r2SCAN meta-GGA run on AlZr in Cmcm, no. 63, Zr_Al-V_Al pair (remark: this method missed its lab check on diffusion in compounds; a lower path may exist; uses lower magnetic states in which it wasn't relaxed) finished: migration barrier (along b) = 2.41 eV, activation energy of diffusion, formation plus migration (along b, stoichiometric crystal at 300 °C) = 5.61 eV
HSE06 hybrid DFT run on diamond (C), chromium interstitial migration, path: the lowest for long-range travel, charge 0 finished: migration barrier = 3.10 eV
RPBE run on AlAu in P21/m, no. 11, Au_Al-V_Al pair, angle between the a and c axes of 92° (remark: the same calculation in r2SCAN missed its lab check on diffusion in compounds; a lower path may exist) finished: migration barrier (across (100)) = 0.87 eV, activation energy of diffusion, formation plus migration (across (100), stoichiometric crystal at 300 °C) = 2.51 eV, migration barrier counted from the lowest metastable state on its path (across (100)) = 0.73 eV, migration barrier (along b) = 0.57 eV, activation energy of diffusion, formation plus migration (along b, stoichiometric crystal at 300 °C) = 2.21 eV, migration barrier counted from the lowest metastable state on its path (along b) = 0.34 eV
GGA-PBEsol run on corundum (Al2O3), silicon interstitial migration, path: the lowest for long-range travel, charge +4 (remark: depends on the cell's size; not checked against measurements) finished: migration barrier = 2.73 eV
PBEsol on r2SCAN geometries run on V2N in P-31m, no. 162, vacancy-assisted ruthenium migration, on the V sublattice, in a pair with one V vacancy (remark: not checked against measurements; a lower path may be missing; activation energies built on it missed their lab check) finished: migration barrier (within the (001) plane) = 2.78 eV, upper bound on the migration barrier (in all three dimensions) = 3.50 eV, top of the highest hop in which the guest moves (above the lowest guest-vacancy pair) = 2.77 eV
HSE06 on r2SCAN geometries run on Nb4N3 in I4/mmm, no. 139, tungsten interstitial migration (remark: not checked against measurements; a lower path may be missing; a hybrid on so coarse a k-mesh is unreliable in a metal) finished: migration barrier (within the (001) plane) = 2.64 eV
PBEsol on r2SCAN geometries run on Nb2N in P-31m, no. 162, vacancy-assisted molybdenum migration, substitutional on the Nb site, paired with V_Nb (remark: not checked against measurements; a lower path may be missing; activation energies built on it missed their lab check) finished: migration barrier (within the (001) plane) = 3.37 eV, top of the highest hop in which the guest moves (above the lowest guest-vacancy pair) = 3.37 eV
r2SCAN meta-GGA run on ZnO, Vac_Zn-mediated Ca_Zn diffusion, path: the lowest for long-range travel within one plane, charge -2 (remark: not checked against measurements) finished: migration barrier = 1.20 eV
r2SCAN meta-GGA run on InP, aluminum interstitial migration, path: the lowest for long-range travel, charge +3 finished: migration barrier = 1.64 eV
GGA-PBEsol run on CuAl in C2/m, Al on Cu's site paired with one Cu vacancy, cell with β = 125° (remark: the same calculation in r2SCAN missed its lab check on diffusion in compounds; a lower path may exist) finished: migration barrier (along a) = 1.45 eV, activation energy of diffusion, formation plus migration (along a, stoichiometric crystal at 300 °C) = 2.24 eV, migration barrier counted from the lowest metastable state on its path (along a) = 1.36 eV, migration barrier (along b) = 1.36 eV, activation energy of diffusion, formation plus migration (along b, stoichiometric crystal at 300 °C) = 2.15 eV, migration barrier counted from the lowest metastable state on its path (along b) = 1.23 eV
RPBE run on Rh adatom on Rh-terminated Pnma Rh2Si(100), without reconstruction, thermodynamically most stable termination (remark: the same calculation in r2SCAN missed its lab check on pure metals' adatoms; a lower path may exist) finished: migration barrier (across [010]) = 1.32 eV, activation energy of diffusion, formation plus migration (across [010], stoichiometric crystal at 300 °C) = 1.74 eV
GGA-PBEsol run on Al in Fm-3m, Mo migration by the vacancy mechanism, path: the lowest for long-range travel, on Al's site, paired with a vacancy of Al finished: migration barrier = 2.35 eV
r2SCAN meta-GGA run on diffusion of the B interstitial or interstitialcy along the Σ9 (221)[1-10] symmetric tilt grain boundary in diamond-cubic Si, charge 0 (remark: not checked against measurements) finished: migration barrier (along [1-10]) = 1.07 eV, migration barrier (along [11-4]) = 1.29 eV, migration barrier in the easiest direction minus the bulk's = 0.81 eV, migration barrier in the easiest direction minus the bulk's, plus the segregation energy = -0.22 eV
GGA-PBEsol run on silicon adatom on the nickel/silicon-terminated (110) face of L1_2-ordered Ni3Si, without reconstruction, thermodynamically most stable termination (remark: the same calculation in r2SCAN missed its lab check on pure metals' adatoms; a lower path may exist) finished: migration barrier (across [001]) = 1.57 eV, activation energy of diffusion, formation plus migration (across [001], stoichiometric crystal at 300 °C) = 2.68 eV
RPBE run on NiSi2 in Fm-3m, no. 225, Si_i center (remark: the same calculation in r2SCAN missed its lab check on diffusion in compounds; its lowest form is Si on Ni's site plus Ni interstitial) finished: migration barrier = 0.83 eV, migration barrier counted from the lowest metastable state on its path = 0.51 eV
GGA-PBEsol run on NbSi2 in P6222, interstitial Nb (remark: the same calculation in r2SCAN missed its lab check on diffusion in compounds) finished: migration barrier (along c) = 0.94 eV, activation energy of diffusion, formation plus migration (along c, stoichiometric crystal at 300 °C) = 6.82 eV
r2SCAN meta-GGA run on WSi2 in I4/mmm, no. 139, copper interstitial migration (remark: not checked against measurements) finished: migration barrier (within the (001) plane) = 3.18 eV, upper bound on the migration barrier (in all three dimensions) = 4.04 eV
RPBE run on Zr vacancy on Si-terminated C49 ZrSi2(021), ideal truncation of the bulk crystal (remark: the same calculation in r2SCAN missed its lab check on pure metals' adatoms; its lowest form is Si vacancy plus Si on Zr's site; a lower path may exist; a lower form of the defect may exist; another, rearranged cut of this plane is lower; this ideal face wouldn't be stable in equilibrium) finished: migration barrier (across [100]) = 4.10 eV, activation energy of diffusion, formation plus migration (across [100], stoichiometric crystal at 300 °C) = 4.74 eV, migration barrier counted from the lowest metastable state on its path (across [100]) = 3.65 eV, saddle-point energy relative to the unreconstructed defect (across [100]) = 3.65 eV
r2SCAN meta-GGA run on AlAs, hydrogen interstitial migration, path: the lowest for long-range travel, charge -1 (remark: not checked against measurements) finished: migration barrier = 1.31 eV, migration volume (positive if pressure raises the barrier) = 2.3 Å³, slope of the migration barrier with tensile biaxial strain in the (001) plane (minimum over orientations) = -117 meV/%, slope of the migration barrier with tensile biaxial strain in the (001) plane (maximum over orientations) = 41 meV/%, slope of the migration barrier with tensile strain under uniaxial stress along [110] (minimum over orientations) = -133 meV/%, slope of the migration barrier with tensile strain under uniaxial stress along [110] (maximum over orientations) = 20 meV/%
HSE06 on r2SCAN geometries run on ZrC in Fm-3m, no. 225, vacancy-assisted copper migration, substitutional on the Zr site, paired with V_Zr (remark: not checked against measurements; a lower path may be missing; a hybrid on so coarse a k-mesh is unreliable in a metal; activation energies built on it missed their lab check) finished: migration barrier (in all three dimensions) = 4.34 eV
PBEsol on r2SCAN geometries run on NiSi in Pnma, Ag migration by the interstitial mechanism, axes b < a < c (remark: not checked against measurements) finished: migration barrier (along [010]) = 2.26 eV, migration barrier (within the (100) plane) = 2.50 eV, migration barrier (in all three dimensions) = 2.50 eV, solution energy at the highest saddle (against bulk Ag) = 4.94 eV
GGA-PBEsol run on Cu(100) surface vacancy (fcc), ideal truncation of the bulk crystal (remark: the same calculation in r2SCAN missed its lab check on pure metals' adatoms) finished: migration barrier = 0.51 eV, activation energy of diffusion, formation plus migration = 1.14 eV
GGA-PBEsol run on Zr2Si in I4/mcm, no. 140, Zr_i center (remark: the same calculation in r2SCAN missed its lab check on diffusion in compounds) finished: migration barrier (along c) = 0.54 eV, activation energy of diffusion, formation plus migration (along c, stoichiometric crystal at 300 °C) = 6.40 eV
GGA-PBEsol run on Ni5Al3 in Cmmm, Ni-Al divacancy, with the a axis shorter than b (remark: the same calculation in r2SCAN missed its lab check on diffusion in compounds; a lower path may exist) finished: migration barrier (along a) = 1.60 eV, activation energy of diffusion, formation plus migration (along a, stoichiometric crystal at 300 °C) = 4.10 eV, migration barrier counted from the lowest metastable state on its path (along a) = 1.38 eV, migration barrier (along b) = 1.40 eV, activation energy of diffusion, formation plus migration (along b, stoichiometric crystal at 300 °C) = 3.91 eV, migration barrier counted from the lowest metastable state on its path (along b) = 1.18 eV
GGA-PBEsol run on diffusion of the interstitial H along the Σ9 (221)[1-10] symmetric tilt grain boundary in CsCl-type NiAl (remark: not checked against measurements) finished: migration barrier (along [1-10]) = 0.43 eV, migration barrier (along [11-4]) = 0.72 eV, migration barrier in the easiest direction minus the bulk's = -0.13 eV, migration barrier in the easiest direction minus the bulk's, plus the segregation energy = -0.66 eV
HSE06 hybrid DFT run on HfZrO4 in Pc, Pt migration by the interstitial mechanism, an ordered alloy, path: the lowest for long-range travel along one line, charge +2 (remark: not checked against measurements) finished: migration barrier = 2.31 eV
GGA-PBEsol run on Al vacancy on Al/Ti-terminated D022 Al3Ti(112), ideal truncation of the bulk crystal (remark: the same calculation in r2SCAN missed its lab check on pure metals' adatoms; its lowest form is Ti vacancy plus Ti on Al's site; this ideal face wouldn't be stable in equilibrium) finished: migration barrier (along [11-1]) = 1.55 eV, activation energy of diffusion, formation plus migration (along [11-1], stoichiometric crystal at 300 °C) = 2.82 eV, migration barrier counted from the lowest metastable state on its path (along [11-1]) = 1.20 eV, migration barrier (across [11-1]) = 0.98 eV, activation energy of diffusion, formation plus migration (across [11-1], stoichiometric crystal at 300 °C) = 2.25 eV, migration barrier counted from the lowest metastable state on its path (across [11-1]) = 0.63 eV
RPBE run on diffusion of the Cu vacancy along the metastable form of the coincidence interface of Al-terminated θ-CuAl2(001) with Ta-terminated WC-type TaN(0001), matched at 3:15 surface cells, rotated by 15°, TaN strained by 0.1% and -3.7% (remark: the same calculation in r2SCAN missed its lab check; an idealized interface; the clean interface may be only metastable) finished: migration barrier (along [010]) = 0.77 eV, migration barrier (along [-100]) = 0.77 eV, migration barrier in the easiest direction minus the bulk's = 0.11 eV, migration barrier in the easiest direction minus the bulk's, plus the segregation energy = -0.75 eV
r2SCAN meta-GGA run on Al2Cu in I4/mcm, no. 140, vacancy-assisted zirconium migration, substitutional on the Al site, paired with V_Al (remark: not checked against measurements; an upper bound; activation energies built on it missed their lab check) finished: migration barrier (within the (110) plane) = 2.03 eV, upper bound on the migration barrier (in all three dimensions) = 3.06 eV, top of the highest hop in which the guest moves (above the lowest guest-vacancy pair) = 1.95 eV
RPBE run on diffusion of the Al self-interstitial in bulk RuAl (remark: the same calculation in r2SCAN missed its lab check; the defect's lowest form includes an antisite, and might come apart; a path might leave an antisite behind) finished: migration barrier = 0.38 eV
GGA-PBEsol run on cubic Sc2O3 in Ia-3, no. 206, Vac_O-mediated Cl_O diffusion, path: the lowest for long-range travel, charge +3 (remark: not checked against measurements) finished: migration barrier = 1.95 eV
RPBE run on Mo5Si3 in I4/mcm, no. 140, Vac_Mo center (remark: the same calculation in r2SCAN missed its lab check on diffusion in compounds; a lower path may exist) finished: migration barrier (in the basal plane) = 4.28 eV, activation energy of diffusion, formation plus migration (in the basal plane, stoichiometric crystal at 300 °C) = 5.28 eV